tantalum monoarsenide (space group I4_1md, #109)
functional: DFT (r2SCAN)
mean CLTE (1000 K): 6.5 ppm/K
mean CLTE (1300 K): 6.6 ppm/K